Calculated properties

compound  space group  functional  Coulomb repulsion μ* for phonons of 25 meV
trigonal Sc$_6$Sn$_2$O  P-3m1  a calculation of the electrons' pair interaction (RPA screening on LDA's bands, with Morel-Anderson retardation)  0.15
hexagonal HoMgGe  P-62m  a calculation of the electrons' pair interaction (RPA screening on LDA's bands, with Morel-Anderson retardation)  0.20